Task: estimate the r2SCAN+rVV10 result for Sc4TlS2 [Cmcm, orthorhombic].
Answer: calculated band gap E_g 0.00 eV

Task: estimate the DD-r2SCANH with spin-orbit coupling result for Ba2ZrO4 [Pbam, orthorhombic].
Answer: calculated band gap E_g 5.42 eV

Task: estimate the r2SCAN+rVV10 result for strontium disilicide [P-3m1, trigonal].
Answer: calculated band gap E_g 0.00 eV
Measurements on SrSi2 (SrSi2 type, P4332) find a band gap of 0.04 eV (thermal gap from carrier density at 180-300 K, Hall carrier density).

Task: estimate the HSE06 result for AgIn3P2Te2 [P-4m2, tetragonal].
Answer: calculated band gap E_g 0.73 eV

Task: estimate the rev-vdW-DF2 result for YAlSe3 [Cmc21, orthorhombic].
Answer: calculated band gap E_g 1.79 eV

Q: What does HSE06+D3 give for Sr2Bi2O2Te3 [C2/m, monoclinic]?
A: The calculated band gap E_g is 1.07 eV.

Task: estimate the HSE06 result for BaSn3O4 [P-62c, hexagonal].
Answer: calculated band gap E_g 2.57 eV

Task: estimate the DD-r2SCANH with spin-orbit coupling result for CaPt3O6 [Cmmm].
Answer: calculated band gap E_g 0.80 eV

Task: estimate the HSE06 result for La4Hf3O12 [R-3].
Answer: calculated band gap E_g 5.92 eV

Q: What does HSE06 give for Ba2Pt4Ge5 [Cmcm, orthorhombic]?
A: The calculated band gap E_g is 0.00 eV.

Q: What does r2SCAN give for Sc36Co13In5 [C2/m, monoclinic]?
A: The calculated band gap E_g is 0.00 eV.

Task: estimate the r2SCAN result for EuHfN2 [R-3m].
Answer: calculated band gap E_g 0.00 eV